{"formula": "Ta11NbCr4 intermetallic", "sg": "Pm-3m", "xc": "r²SCAN", "average DOS within approximately ±0.4 eV of the Fermi level [states/eV per atom]": 1.188, "E_mix (ref. Nb3Cr and Ta3Cr, both Fm-3m) [meV/atom]": -6.315}